Computed values

According to PET-OMat-S (machine-learned potential), the (10-10) surface of NbV5 (P-3m1) (11.1 Å film) has a surface energy σ of 2.43 J/m2. According to MACE-MPA-0 (machine-learned potential), the neutral O interstitial in Ga2AgSe4 (P-42m) (28-atom cell, μi = μi(pure element)) has a defect formation energy of -1.41 eV. At the HSE12s level, Mg-site Au in Ga2CuLaMg (I-4m2) (substitution level 1/5) shows a density of states N(E) averaged over approximately EF ± 0.4 eV of 0.398 states/eV per atom. According to PBEsol, the (10-10) surface of GaScO3 (P63/mmc) (5.7-Å-thick slab) has a surface energy σ of 0.89 J/m2. At the SCAN level, Ca2LaInSe4 (P2/m) shows an E_f of -1.84 eV atom⁻¹. According to r2SCAN, the (100) surface of CdPb4S5 (Immm) (8.2-Å-thick slab) (remark: doubtful: the cells may differ in a second way, such as a distortion that only some of them made, so their differences needn't come from the stated change) has an avg. NN distance rNN of 2.644 angstrom. According to optB88-vdW, the (110) surface of Ir5W4Ta (P4/mmm) (5.9-Å-thick slab) (remark: doubtful: it includes the strain energy of another functional's geometry) has a surface energy σ of 3.65 J/m2. According to HSE06, a (110)-oriented slab of Ag5Ba3 (approximately 9 Å thick, with Ca on the outermost Ba sites) has a density of states N(E) averaged over approximately EF ± 0.2 eV of 0.414 states/eV per atom.